Crystal & Symmetry & Case & Theory & Remark & Work function [eV] \\
\hline
Y$_5$PdTe$_4$ & I4/m & (110) surface plane, d$_{slab}$ = 13.4 Å & r2SCAN & - & 3.33 \\
Sn$_2$Ge$_3$C & Imm2 & (100) surface plane, d$_{slab}$ = 5.8 Å & r2SCAN & - & 4.65 \\
AsSeCl & P6$_3$mc & atomically thin sheet, 3 layers thick & LDA & doubtful & 6.75 \\
La2C2O & - & (010) film, about 9 Å thick (on the ordered crystal's own axes) & PBEsol & - & 2.30 \\
Sc$_2$Zn$_2$Sn & - & (100) surface slab, roughly 10 angstroms thick, using the ordered phase's crystallographic axes, outermost scandium atoms replaced by yttrium & PBEsol & - & 3.29 \\
HfPdCuSi$_2$ & I$\bar{4}$m2 & (100) surface plane, d$_{slab}$ = 7.5 Å & v2-sregTM & - & 4.37 \\
CuInSn & P4/nmm & (100) surface plane, d$_{slab}$ = 11.2 Å & LDA & - & 4.50 \\
V$_2$NiCu & P4/mmm & (110) surface plane, d$_{slab}$ = 3.5 Å & r2SCAN & - & 4.15 \\
WMoS$_3$Se & - & As atom occupying a S lattice site (site 2 of 3) in a sheet, 5.56% As substitution & MS1 & doubtful & 5.57 \\
Sr$_2$Pd & I4/mcm & (101) surface plane, d$_{slab}$ = 7.6 Å & TASK & doubtful: the cell's symmetry or starting geometry may have kept it from a lower structure & 2.17 \\
Rh$_5$In$_6$ & Immm & (001) surface plane, d$_{slab}$ = 6.8 Å & HSEsol & - & 4.57 \\
ZrTi$_4$Ir & C2/m & (100) surface plane, d$_{slab}$ = 16.1 Å & rev-vdW-DF2 & - & 3.45 \\
Ru2CoAl3 & P4/mmm & (101) surface, 5.6 Å film & mTASK & doubtful: the cells may be in different spin or electronic states, so their differences needn't come from the stated change & 3.59 \\
CaPdIn$_2$ & Cmcm & (001) surface plane, d$_{slab}$ = 11.6 Å & vdW-DF3-opt1 & - & 4.21 \\
RhCu$_5$ & P4/mmm & (110) surface plane, d$_{slab}$ = 3.7 Å & PBEsol & - & 4.91 \\
BaMn$_2$PAs & I4mm & (100) surface plane, d$_{slab}$ = 5.7 Å & optB88-vdW & - & 3.02 \\